## hydrogen in P63/mmc, No. 194, at 4 GPa
rVV10 results
remark: doubtful: two programs disagree under rVV10
softest optical mode frequency at q = 0 (negative if unstable): -233.9 cm⁻¹